Relaxed structures from a DFT study of F on S's site in free-standing monolayer MoS2 (2H) under 4% biaxial tension

They can include metastable forms and reference structures, such as a clean host or a free molecule. Learned potentials proposed many of the starting structures, and made any amorphous part.

A slab (FMo36S71, charge -1), relaxed in HSE06:
108
Lattice="19.6581 0 0 -9.829 17.0244 0 0 0 19" pbc="T T F"
S 3.375 1.849 7.934
S 1.649 4.832 7.935
S 6.59 1.88 7.993
S 9.839 1.887 8.013
S 13.101 1.89 8.019
S 16.382 1.907 8.032
S 4.94 4.744 7.983
S 8.211 4.731 8.01
S 11.479 4.733 8.03
S 14.749 4.729 8.049
S -0.014 7.575 8.019
S 3.284 7.603 7.993
S 6.565 7.583 8.01
S 9.841 7.574 8.031
S 13.112 7.567 8.047
S -1.648 10.4 8.037
S 1.63 10.411 8.017
S 4.915 10.415 8.014
S 8.2 10.413 8.031
S 11.471 10.411 8.048
S -3.283 13.234 8.036
S -0.008 13.236 8.022
S 3.269 13.239 8.013
S 6.549 13.239 8.02
S 9.832 13.247 8.049
S -4.911 16.062 8.018
S -1.635 16.067 8.016
S 1.633 16.072 8.013
S 4.905 16.073 8.01
S 8.205 16.072 8.032
S 0.015 1.901 8.08
S -1.658 4.68 8.061
S -3.276 7.547 8.056
S -4.919 10.401 8.051
S -6.57 13.252 8.056
S -8.243 16.088 8.061
Mo 1.773 2.911 9.307
Mo 3.289 0.004 9.518
Mo 4.951 2.832 9.48
Mo 8.204 2.834 9.517
Mo 11.467 2.832 9.531
Mo 14.724 2.827 9.545
Mo 0.007 5.681 9.52
Mo 3.29 5.707 9.48
Mo 6.565 5.682 9.504
Mo 9.835 5.676 9.533
Mo -1.635 8.511 9.546
Mo 1.64 8.519 9.519
Mo 4.918 8.524 9.517
Mo 8.195 8.518 9.533
Mo -0.003 11.35 9.535
Mo 3.272 11.352 9.524
Mo 6.548 11.352 9.531
Mo -4.913 14.19 9.546
Mo -1.638 14.184 9.535
Mo 1.633 14.183 9.525
Mo 4.905 14.182 9.524
Mo 8.173 14.176 9.545
Mo -3.268 17.021 9.519
Mo 0.001 17.019 9.524
Mo 3.267 17.018 9.523
Mo 6.538 17.016 9.523
Mo 17.983 2.787 9.578
Mo 13.108 5.672 9.552
Mo 16.387 5.652 9.571
Mo -4.912 8.507 9.56
Mo 11.47 8.514 9.551
Mo -3.277 11.349 9.552
Mo -6.556 11.355 9.56
Mo 9.828 11.355 9.553
Mo 11.45 14.204 9.571
Mo 9.766 17.02 9.578
F -0.454 1.633 10.896
S 3.245 1.939 10.958
S 6.558 1.895 11.02
S 9.827 1.886 11.034
S 13.087 1.876 11.043
S 1.664 4.673 10.957
S 4.913 4.728 10.988
S 8.187 4.728 11.026
S 11.462 4.721 11.047
S 0.014 7.559 11.036
S 3.281 7.567 11.021
S 6.549 7.563 11.026
S 9.824 7.564 11.047
S 1.64 10.401 11.036
S 4.908 10.404 11.035
S 8.181 10.403 11.048
S 0.001 13.241 11.042
S 3.269 13.239 11.034
S 6.53 13.233 11.044
S -4.912 16.094 11.035
S -1.638 16.081 11.036
S 1.634 16.073 11.034
S 4.902 16.071 11.032
S 16.335 1.867 11.054
S -1.594 4.697 11.056
S 14.736 4.713 11.066
S -3.265 7.557 11.065
S 13.105 7.563 11.064
S -4.913 10.405 11.065
S -1.632 10.404 11.055
S 11.464 10.406 11.064
S -3.273 13.246 11.054
S 9.812 13.244 11.066
S -6.555 13.256 11.065
S -8.195 16.135 11.055
S 8.147 16.052 11.055

A slab (FMo36S71, charge -2, net moment 3 μB), relaxed in r2SCAN+rVV10:
108
Lattice="19.7951 0 0 -9.8976 17.1431 0 0 0 19" pbc="T T F"
S 3.376 1.879 7.937
S 1.666 4.841 7.936
S 6.629 1.895 7.997
S 9.906 1.902 8.014
S 13.196 1.907 8.019
S 16.493 1.921 8.017
S -1.669 4.726 8.033
S 4.967 4.772 7.992
S 8.261 4.764 8.012
S 11.553 4.766 8.026
S 14.846 4.766 8.037
S -3.301 7.606 8.039
S -0.011 7.619 8.019
S 3.307 7.65 7.997
S 6.607 7.628 8.012
S 9.905 7.623 8.027
S 13.2 7.62 8.037
S -4.953 10.473 8.039
S -1.657 10.473 8.029
S 1.643 10.48 8.015
S 4.951 10.484 8.014
S 8.255 10.479 8.026
S 11.55 10.478 8.038
S -6.61 13.338 8.04
S -3.306 13.328 8.03
S -0.007 13.329 8.019
S 3.294 13.331 8.013
S 6.6 13.331 8.019
S 9.902 13.33 8.038
S -8.289 16.191 8.034
S -4.954 16.18 8.02
S -1.649 16.183 8.015
S 1.646 16.187 8.013
S 4.943 16.187 8.006
S 8.261 16.179 8.017
S 0.031 1.921 8.066
Mo 1.784 2.934 9.378
Mo 3.29 0.009 9.52
Mo 6.602 -0.001 9.524
Mo 18.124 2.828 9.541
Mo 4.976 2.852 9.493
Mo 8.255 2.855 9.523
Mo 11.547 2.855 9.534
Mo 14.838 2.854 9.541
Mo 0.004 5.702 9.519
Mo 3.309 5.74 9.493
Mo 6.605 5.718 9.517
Mo 9.9 5.715 9.535
Mo 13.197 5.713 9.548
Mo -1.65 8.567 9.542
Mo 1.651 8.574 9.523
Mo 4.951 8.578 9.523
Mo 8.25 8.573 9.535
Mo 11.548 8.571 9.548
Mo -3.301 11.427 9.546
Mo -0.002 11.427 9.535
Mo 3.296 11.429 9.528
Mo 6.597 11.429 9.533
Mo 9.897 11.428 9.548
Mo -4.952 14.287 9.542
Mo -1.652 14.284 9.535
Mo 1.646 14.283 9.528
Mo 4.944 14.285 9.525
Mo 8.242 14.279 9.541
Mo -0.001 17.14 9.528
Mo 3.296 17.139 9.525
Mo 6.593 17.139 9.517
Mo 9.861 17.137 9.542
Mo 16.5 5.7 9.556
Mo -4.948 8.568 9.552
Mo -6.6 11.431 9.553
Mo 11.538 14.295 9.557
F -0.336 1.71 10.824
S 3.284 1.928 10.994
S 6.601 1.906 11.031
S 9.896 1.901 11.042
S 13.189 1.895 11.046
S 16.483 1.891 11.042
S -1.622 4.723 11.046
S 1.663 4.737 10.993
S 4.948 4.761 11.008
S 8.245 4.76 11.038
S 0.008 7.605 11.038
S 3.302 7.62 11.03
S 6.595 7.617 11.038
S 1.65 10.473 11.042
S 4.945 10.476 11.042
S 0 13.333 11.046
S 3.296 13.333 11.04
S 6.586 13.33 11.046
S -8.268 16.233 11.046
S -4.957 16.204 11.039
S -1.651 16.192 11.043
S 1.648 16.188 11.04
S 4.947 16.189 11.034
S 8.23 16.185 11.043
S 11.543 4.757 11.053
S 14.844 4.754 11.062
S -3.293 7.612 11.063
S 9.893 7.616 11.053
S 13.196 7.617 11.063
S -4.948 10.476 11.064
S -1.646 10.473 11.055
S 8.242 10.474 11.053
S 11.545 10.476 11.063
S -6.601 13.342 11.063
S -3.299 13.337 11.055
S 9.89 13.334 11.062

A slab (FMo36S71, charge -2, net moment 1 μB), relaxed in r2SCAN+rVV10:
108
Lattice="19.7951 0 0 -9.8976 17.1431 0 0 0 19" pbc="T T F"
S 3.38 1.876 7.935
S 1.667 4.836 7.938
S 6.632 1.893 7.997
S 9.909 1.901 8.015
S 13.199 1.906 8.02
S 16.495 1.92 8.017
S -1.671 4.724 8.033
S 4.969 4.77 7.992
S 8.262 4.763 8.012
S 11.555 4.764 8.027
S 14.848 4.765 8.039
S -3.3 7.605 8.041
S -0.01 7.615 8.021
S 3.308 7.646 7.998
S 6.609 7.627 8.013
S 9.907 7.622 8.028
S 13.201 7.619 8.038
S -4.951 10.472 8.041
S -1.655 10.47 8.031
S 1.645 10.477 8.017
S 4.953 10.482 8.016
S 8.256 10.479 8.028
S 11.551 10.477 8.039
S -6.609 13.337 8.041
S -3.303 13.325 8.031
S -0.003 13.327 8.021
S 3.297 13.33 8.016
S 6.603 13.33 8.022
S 9.904 13.33 8.04
S -8.289 16.19 8.037
S -4.95 16.177 8.02
S -1.646 16.181 8.016
S 1.649 16.185 8.015
S 4.947 16.186 8.009
S 8.264 16.181 8.02
S 0.03 1.921 8.064
Mo 1.785 2.924 9.376
Mo 3.294 0.007 9.52
Mo 16.494 -0.001 9.519
Mo 19.761 0 9.545
Mo 18.125 2.829 9.542
Mo 4.979 2.85 9.493
Mo 8.258 2.854 9.522
Mo 11.55 2.855 9.534
Mo 14.841 2.853 9.542
Mo 0 5.697 9.521
Mo 3.31 5.736 9.493
Mo 6.607 5.716 9.516
Mo 9.901 5.713 9.536
Mo 13.198 5.713 9.549
Mo -1.648 8.565 9.544
Mo 1.653 8.57 9.525
Mo 4.952 8.576 9.524
Mo 8.252 8.571 9.536
Mo 11.55 8.57 9.549
Mo -3.299 11.424 9.548
Mo 0 11.424 9.536
Mo 3.299 11.427 9.529
Mo 6.599 11.427 9.535
Mo -4.95 14.285 9.543
Mo -1.649 14.282 9.536
Mo 1.649 14.281 9.529
Mo 4.947 14.284 9.528
Mo 8.245 14.28 9.545
Mo -3.293 17.141 9.524
Mo 0.002 17.138 9.528
Mo 3.299 17.138 9.527
Mo 16.502 5.699 9.558
Mo -4.946 8.566 9.554
Mo -6.598 11.429 9.554
Mo 9.899 11.428 9.55
Mo 11.539 14.295 9.559
F -0.333 1.715 10.828
S 3.289 1.927 10.991
S 6.604 1.904 11.031
S 9.899 1.9 11.042
S 13.191 1.895 11.047
S 16.485 1.892 11.044
S -1.623 4.721 11.049
S 1.662 4.728 10.991
S 4.95 4.759 11.008
S 8.246 4.759 11.038
S 0.009 7.601 11.039
S 3.304 7.615 11.031
S 6.597 7.614 11.039
S 1.652 10.47 11.043
S 4.947 10.474 11.043
S 0.003 13.331 11.047
S 3.299 13.331 11.041
S 6.589 13.329 11.048
S -8.265 16.234 11.047
S -4.953 16.202 11.039
S -1.649 16.191 11.043
S 1.651 16.186 11.041
S 4.951 16.189 11.036
S 8.233 16.187 11.045
S 11.544 4.756 11.053
S 14.845 4.752 11.063
S -3.292 7.61 11.064
S 9.895 7.615 11.054
S 13.197 7.615 11.065
S -4.945 10.474 11.065
S -1.644 10.471 11.056
S 8.244 10.473 11.054
S 11.547 10.474 11.065
S -6.599 13.341 11.064
S -3.297 13.335 11.055
S 9.892 13.333 11.065

A slab (FMo36S71, charge +1), relaxed in HSE06:
108
Lattice="19.6581 0 0 -9.829 17.0244 0 0 0 19" pbc="T T F"
S 0.003 1.89 7.981
S 3.273 1.925 7.978
S 6.553 1.898 7.993
S 9.832 1.895 7.995
S 13.112 1.898 7.993
S 16.392 1.925 7.977
S -1.662 4.704 7.977
S 1.668 4.704 7.978
S 4.925 4.732 7.999
S 8.195 4.731 7.999
S 11.468 4.731 7.999
S 14.739 4.732 7.998
S 0.003 7.549 7.985
S -3.279 7.558 7.993
S 3.285 7.558 7.993
S 6.56 7.565 7.999
S 9.832 7.565 8.001
S 13.104 7.564 7.999
S -4.916 10.399 7.994
S -1.638 10.396 7.989
S 1.643 10.396 7.989
S 4.922 10.4 7.995
S 8.196 10.399 7.999
S 11.468 10.399 7.999
S -6.559 13.238 7.993
S -3.28 13.241 7.989
S 0.003 13.24 7.989
S 3.285 13.241 7.989
S 6.564 13.238 7.993
S 9.832 13.23 7.999
S -8.222 16.065 7.978
S -4.926 16.085 7.985
S -1.639 16.082 7.989
S 1.645 16.082 7.989
S 4.931 16.085 7.985
S 8.227 16.065 7.978
Mo 0.003 0 9.479
Mo 3.249 0.016 9.481
Mo 6.546 0.005 9.497
Mo 9.832 0.001 9.5
Mo 13.117 0.005 9.497
Mo 16.415 0.016 9.482
Mo -1.633 2.834 9.479
Mo 1.639 2.835 9.479
Mo 4.914 2.84 9.508
Mo 8.192 2.838 9.506
Mo 11.472 2.839 9.506
Mo 14.751 2.84 9.508
Mo 0.003 5.638 9.482
Mo 3.281 5.668 9.508
Mo 6.559 5.675 9.511
Mo 9.832 5.674 9.511
Mo 13.105 5.675 9.511
Mo 16.383 5.667 9.508
Mo -4.913 8.507 9.506
Mo -1.637 8.499 9.497
Mo 1.642 8.499 9.497
Mo 4.919 8.508 9.507
Mo 8.194 8.51 9.512
Mo 11.47 8.51 9.511
Mo -6.553 11.348 9.506
Mo -3.276 11.347 9.5
Mo 0.003 11.343 9.497
Mo 3.281 11.347 9.5
Mo 6.559 11.348 9.507
Mo 9.832 11.344 9.511
Mo -4.922 14.19 9.497
Mo -1.639 14.188 9.497
Mo 1.645 14.188 9.497
Mo 4.928 14.19 9.497
Mo 8.199 14.187 9.508
Mo 11.464 14.187 9.508
F 0.003 1.89 10.697
S 3.251 1.896 10.998
S 6.552 1.889 11.014
S 9.832 1.889 11.014
S 13.112 1.889 11.014
S 16.414 1.896 10.997
S -1.626 4.699 10.997
S 1.632 4.699 10.997
S 4.92 4.729 11.021
S 8.195 4.726 11.022
S 11.469 4.726 11.021
S 14.744 4.729 11.021
S 0.003 7.537 10.998
S -3.271 7.562 11.014
S 3.276 7.562 11.014
S 6.555 7.566 11.022
S 9.832 7.565 11.023
S 13.109 7.566 11.021
S -4.91 10.403 11.014
S -1.634 10.396 11.007
S 1.64 10.396 11.007
S 4.916 10.403 11.014
S 8.192 10.402 11.022
S 11.472 10.402 11.022
S -6.551 13.243 11.014
S -3.279 13.244 11.007
S 0.003 13.24 11.005
S 3.284 13.244 11.007
S 6.556 13.243 11.014
S 9.832 13.236 11.021
S -8.208 16.099 10.997
S -4.936 16.091 10.998
S -1.642 16.079 11.007
S 1.647 16.079 11.007
S 4.942 16.091 10.998
S 8.214 16.099 10.998

A slab (FMo36S71, net moment 1 μB), relaxed in HSE06:
108
Lattice="19.6581 0 0 -9.829 17.0244 0 0 0 19" pbc="T T F"
S 3.348 1.86 7.94
S 1.647 4.807 7.94
S 6.58 1.881 7.997
S 9.837 1.888 8.014
S 13.104 1.893 8.019
S 16.384 1.915 8.021
S -1.667 4.688 8.04
S 4.932 4.739 7.99
S 8.203 4.731 8.01
S 11.472 4.732 8.026
S 14.741 4.732 8.039
S -3.282 7.554 8.043
S -0.016 7.563 8.023
S 3.28 7.595 7.997
S 6.561 7.576 8.01
S 9.835 7.57 8.027
S 13.106 7.566 8.039
S -4.921 10.4 8.043
S -1.648 10.399 8.032
S 1.63 10.406 8.017
S 4.915 10.412 8.014
S 8.196 10.407 8.027
S 11.468 10.404 8.039
S -6.567 13.243 8.043
S -3.285 13.235 8.032
S -0.007 13.237 8.022
S 3.272 13.24 8.015
S 6.553 13.239 8.019
S 9.83 13.237 8.04
S -8.241 16.074 8.04
S -4.926 16.066 8.024
S -1.64 16.07 8.017
S 1.635 16.075 8.015
S 4.913 16.077 8.01
S 8.212 16.069 8.021
S 0.019 1.902 8.06
Mo 1.754 2.904 9.371
Mo 3.259 0 9.523
Mo 6.552 0 9.522
Mo 13.103 -0.002 9.524
Mo 16.384 0.001 9.516
Mo 4.939 2.832 9.489
Mo 8.198 2.835 9.518
Mo 11.467 2.835 9.53
Mo 14.733 2.833 9.54
Mo -0.009 5.659 9.523
Mo 3.284 5.699 9.489
Mo 6.56 5.679 9.511
Mo 9.83 5.674 9.531
Mo 13.102 5.673 9.547
Mo -1.642 8.508 9.542
Mo 1.638 8.512 9.522
Mo 4.916 8.519 9.518
Mo 8.191 8.514 9.532
Mo 11.466 8.512 9.546
Mo -3.28 11.347 9.546
Mo -0.004 11.347 9.534
Mo 9.826 11.348 9.547
Mo 3.273 11.35 9.525
Mo 6.55 11.35 9.531
Mo -4.92 14.185 9.542
Mo -1.643 14.185 9.534
Mo 1.635 14.185 9.527
Mo 4.912 14.185 9.524
Mo 8.182 14.18 9.54
Mo -0.001 17.021 9.525
Mo 17.998 2.807 9.551
Mo 16.381 5.66 9.557
Mo 14.741 8.506 9.552
Mo 13.099 11.35 9.552
Mo 11.454 14.193 9.557
Mo 9.791 17.02 9.551
F -0.334 1.698 10.831
S 3.26 1.921 10.981
S 6.554 1.895 11.023
S 9.826 1.888 11.035
S 13.095 1.882 11.042
S 16.363 1.878 11.043
S -1.619 4.695 11.048
S 1.655 4.7 10.981
S 4.913 4.728 11
S 8.185 4.727 11.03
S 11.46 4.723 11.047
S 0.005 7.552 11.035
S 3.28 7.565 11.023
S 6.548 7.563 11.03
S 9.822 7.562 11.046
S 1.638 10.398 11.037
S 4.91 10.403 11.035
S 8.182 10.4 11.047
S 0 13.241 11.041
S 3.274 13.241 11.035
S 6.539 13.237 11.042
S -8.211 16.112 11.048
S -4.925 16.09 11.035
S -1.642 16.081 11.037
S 1.637 16.076 11.035
S 4.916 16.079 11.029
S 8.17 16.069 11.043
S 14.735 4.72 11.059
S -3.273 7.56 11.059
S 13.101 7.563 11.059
S -4.916 10.403 11.059
S -1.636 10.401 11.051
S 11.462 10.401 11.059
S -6.557 13.247 11.06
S -3.278 13.244 11.051
S 9.817 13.238 11.059

A slab (FMo36S71, net moment 1 μB), relaxed in HSE06:
108
Lattice="19.6581 0 0 -9.829 17.0244 0 0 0 19" pbc="T T F"
S 16.305 1.863 7.943
S -1.652 4.81 7.942
S 3.269 1.918 8.018
S 6.55 1.896 8.016
S 9.818 1.89 8.013
S 13.075 1.883 7.998
S 1.661 4.691 8.039
S 4.913 4.734 8.037
S 8.182 4.734 8.024
S 11.451 4.733 8.01
S 14.722 4.741 7.992
S -3.285 7.597 7.997
S 0.012 7.565 8.023
S 3.277 7.556 8.042
S 6.548 7.569 8.037
S 9.819 7.572 8.025
S 13.094 7.578 8.01
S -4.919 10.414 8.013
S -1.635 10.408 8.016
S 1.644 10.402 8.03
S 4.917 10.403 8.041
S 8.186 10.407 8.036
S 11.458 10.409 8.024
S -6.558 13.241 8.016
S -3.276 13.242 8.012
S 0.003 13.239 8.021
S 3.281 13.238 8.031
S 6.562 13.246 8.042
S 9.823 13.24 8.037
S -8.218 16.072 8.019
S -4.917 16.08 8.007
S -1.639 16.078 8.012
S 1.637 16.073 8.017
S 4.922 16.069 8.024
S 8.235 16.077 8.04
S -0.025 1.905 8.058
Mo 17.9 2.907 9.373
Mo 0.032 -0.001 9.549
Mo 3.27 0.004 9.513
Mo 6.551 0.001 9.521
Mo 9.826 -0.001 9.524
Mo 13.101 0.002 9.522
Mo 16.395 0.002 9.524
Mo 1.655 2.809 9.548
Mo 4.92 2.835 9.537
Mo 8.187 2.837 9.528
Mo 11.456 2.837 9.518
Mo 14.715 2.834 9.491
Mo -3.288 5.702 9.491
Mo 0.005 5.662 9.523
Mo 6.552 5.676 9.544
Mo 9.823 5.676 9.53
Mo 13.094 5.681 9.511
Mo -4.92 8.522 9.518
Mo -1.642 8.515 9.522
Mo 1.638 8.511 9.541
Mo 4.913 8.509 9.55
Mo 8.188 8.514 9.544
Mo 11.463 8.516 9.53
Mo 0 11.349 9.532
Mo 3.276 11.35 9.544
Mo -6.555 11.353 9.528
Mo -3.277 11.353 9.524
Mo 6.555 11.353 9.55
Mo 9.828 11.35 9.544
Mo -8.186 14.183 9.537
Mo -4.916 14.188 9.521
Mo -1.64 14.188 9.524
Mo 1.638 14.187 9.532
Mo 4.916 14.187 9.541
Mo 3.273 5.662 9.555
Mo 8.2 14.196 9.555
F 0.329 1.701 10.829
S 3.29 1.88 11.039
S 6.558 1.885 11.039
S 9.826 1.89 11.034
S 13.099 1.897 11.024
S 16.394 1.922 10.983
S -1.658 4.704 10.983
S 1.616 4.697 11.047
S 8.194 4.725 11.044
S 11.468 4.729 11.029
S 14.741 4.731 11.001
S -3.285 7.569 11.024
S -0.008 7.555 11.035
S 9.831 7.565 11.044
S 13.105 7.566 11.029
S -4.915 10.407 11.033
S -1.643 10.402 11.036
S 1.632 10.404 11.05
S 11.472 10.403 11.044
S -6.544 13.24 11.039
S -3.278 13.244 11.032
S -0.004 13.244 11.039
S 3.273 13.246 11.05
S -8.174 16.072 11.04
S -4.92 16.082 11.026
S -1.642 16.079 11.032
S 1.637 16.083 11.036
S 4.92 16.091 11.035
S 8.207 16.114 11.048
S 4.92 4.722 11.056
S 3.27 7.562 11.058
S 6.553 7.565 11.057
S 4.913 10.405 11.057
S 8.192 10.404 11.057
S 6.553 13.249 11.058
S 9.838 13.24 11.056

A slab (FMo36S71, charge -1), relaxed in HSE06:
108
Lattice="19.6581 0 0 -9.829 17.0244 0 0 0 19" pbc="T T F"
S 16.285 1.85 7.934
S -1.651 4.834 7.934
S 3.275 1.907 8.032
S 6.556 1.891 8.02
S 9.818 1.887 8.013
S 13.068 1.881 7.993
S 4.907 4.729 8.049
S 8.178 4.733 8.03
S 11.446 4.732 8.01
S 14.717 4.744 7.983
S -3.286 7.604 7.993
S 0.012 7.577 8.019
S 6.544 7.567 8.047
S 9.816 7.574 8.031
S 13.092 7.583 8.01
S -4.916 10.415 8.013
S -1.631 10.413 8.016
S 1.647 10.401 8.037
S 8.186 10.411 8.047
S 11.457 10.413 8.03
S -6.55 13.239 8.02
S -3.269 13.24 8.013
S 0.008 13.237 8.022
S 3.283 13.235 8.037
S 9.825 13.247 8.049
S -8.205 16.071 8.032
S -4.906 16.073 8.011
S -1.633 16.073 8.013
S 1.635 16.068 8.016
S 4.912 16.063 8.019
S -0.016 1.901 8.079
S 1.656 4.68 8.061
S 3.275 7.546 8.056
S 4.918 10.402 8.051
S 6.569 13.252 8.056
S 8.242 16.088 8.061
Mo 17.887 2.915 9.306
Mo 16.371 0.004 9.519
Mo 4.933 2.828 9.545
Mo 8.191 2.833 9.531
Mo 11.454 2.835 9.517
Mo 14.707 2.833 9.479
Mo -3.291 5.709 9.479
Mo -0.01 5.683 9.518
Mo 9.822 5.676 9.532
Mo 13.092 5.682 9.504
Mo -4.919 8.525 9.517
Mo -1.641 8.521 9.519
Mo 1.634 8.512 9.546
Mo 11.462 8.518 9.532
Mo -6.549 11.352 9.531
Mo -3.273 11.353 9.524
Mo 0.002 11.351 9.535
Mo -8.173 14.176 9.545
Mo -4.905 14.182 9.524
Mo -1.634 14.185 9.526
Mo 1.638 14.185 9.535
Mo 4.912 14.191 9.546
Mo -6.538 17.016 9.524
Mo -3.268 17.019 9.524
Mo -0.001 17.02 9.524
Mo 3.268 17.023 9.519
Mo 1.674 2.786 9.578
Mo 3.27 5.652 9.571
Mo 6.549 5.672 9.552
Mo 4.911 8.507 9.56
Mo 8.187 8.515 9.551
Mo 3.276 11.35 9.552
Mo 6.555 11.355 9.56
Mo 9.829 11.354 9.552
Mo 8.208 14.204 9.571
Mo -9.767 17.019 9.578
F 0.453 1.63 10.897
S 6.57 1.877 11.044
S 9.831 1.887 11.034
S 13.101 1.896 11.02
S 16.415 1.941 10.957
S -1.664 4.677 10.957
S 8.195 4.722 11.047
S 11.47 4.728 11.026
S 14.744 4.729 10.988
S -3.282 7.569 11.02
S -0.015 7.56 11.035
S 9.833 7.564 11.047
S 13.108 7.564 11.026
S -4.909 10.405 11.034
S -1.641 10.403 11.036
S 11.476 10.403 11.047
S -6.531 13.233 11.043
S -3.27 13.24 11.034
S -0.001 13.242 11.042
S -4.902 16.071 11.032
S -1.634 16.074 11.034
S 1.638 16.082 11.036
S 4.913 16.095 11.035
S 3.321 1.867 11.055
S 1.591 4.697 11.055
S 4.92 4.714 11.066
S 3.264 7.558 11.065
S 6.552 7.563 11.064
S 1.631 10.405 11.054
S 4.912 10.405 11.065
S 8.193 10.406 11.064
S 3.272 13.247 11.054
S 9.845 13.244 11.066
S 6.554 13.256 11.065
S -8.147 16.051 11.055
S 8.196 16.135 11.056

A slab (FMo36S71, charge -1, net moment 2 μB), relaxed in HSE06:
108
Lattice="19.6581 0 0 -9.829 17.0244 0 0 0 19" pbc="T T F"
S 3.357 1.859 7.943
S 1.651 4.816 7.944
S 6.584 1.878 8
S 9.837 1.888 8.016
S 13.102 1.894 8.021
S 16.377 1.908 8.024
S -1.663 4.7 8.042
S 4.933 4.739 7.997
S 8.203 4.732 8.013
S 11.472 4.731 8.027
S 14.742 4.736 8.039
S -3.28 7.56 8.042
S -0.011 7.57 8.026
S 3.281 7.6 8
S 6.561 7.575 8.013
S 9.837 7.571 8.028
S 13.108 7.569 8.039
S -4.917 10.403 8.042
S -1.646 10.403 8.033
S 1.631 10.409 8.018
S 4.916 10.412 8.016
S 8.196 10.406 8.027
S 11.471 10.404 8.04
S -6.56 13.242 8.042
S -3.281 13.235 8.033
S -0.007 13.237 8.022
S 3.268 13.239 8.015
S 6.553 13.237 8.022
S 9.835 13.236 8.039
S -8.23 16.071 8.042
S -4.917 16.067 8.027
S -1.637 16.07 8.018
S 1.632 16.073 8.015
S 4.905 16.073 8.009
S 8.203 16.065 8.024
S 0.031 1.909 8.07
Mo 1.781 2.92 9.377
Mo 3.271 0.003 9.524
Mo 4.945 2.828 9.492
Mo 8.199 2.835 9.519
Mo 11.465 2.835 9.529
Mo 14.731 2.838 9.539
Mo 17.99 2.816 9.543
Mo 0.001 5.669 9.524
Mo 3.284 5.706 9.492
Mo 6.561 5.679 9.512
Mo 9.831 5.675 9.53
Mo 13.103 5.675 9.544
Mo -4.914 8.512 9.55
Mo -1.641 8.513 9.541
Mo 1.639 8.52 9.523
Mo 4.917 8.52 9.519
Mo 8.193 8.513 9.531
Mo 11.467 8.512 9.544
Mo -6.553 11.35 9.55
Mo -3.277 11.349 9.545
Mo -0.003 11.35 9.533
Mo 6.55 11.348 9.529
Mo 9.828 11.347 9.544
Mo 3.272 11.351 9.525
Mo -4.915 14.184 9.541
Mo -1.64 14.185 9.533
Mo 1.633 14.184 9.526
Mo 4.906 14.184 9.521
Mo 8.185 14.176 9.539
Mo -3.269 17.022 9.523
Mo -0.001 17.02 9.525
Mo 3.27 17.018 9.521
Mo 6.541 17.016 9.515
Mo 9.796 17.008 9.544
Mo 16.379 5.67 9.553
Mo 11.462 14.187 9.553
F -0.333 1.699 10.811
S 3.27 1.919 10.987
S 6.56 1.892 11.023
S 9.828 1.888 11.033
S 13.093 1.883 11.036
S 16.359 1.876 11.034
S -1.62 4.702 11.039
S 1.659 4.71 10.987
S 4.914 4.728 10.998
S 8.187 4.728 11.028
S 11.461 4.723 11.042
S 0.008 7.56 11.033
S 3.281 7.572 11.023
S 6.55 7.563 11.028
S 9.825 7.564 11.043
S -1.635 10.405 11.049
S 1.639 10.403 11.036
S 4.911 10.404 11.033
S 8.183 10.401 11.042
S -3.274 13.243 11.049
S 0 13.242 11.039
S 3.271 13.241 11.032
S 6.539 13.235 11.036
S -8.205 16.108 11.04
S -4.917 16.089 11.033
S -1.638 16.08 11.036
S 1.635 16.074 11.032
S 4.909 16.075 11.026
S 8.167 16.065 11.035
S 14.738 4.724 11.053
S -3.273 7.564 11.056
S 13.102 7.565 11.054
S -4.912 10.405 11.056
S 11.465 10.401 11.054
S -6.553 13.245 11.057
S 9.822 13.238 11.053
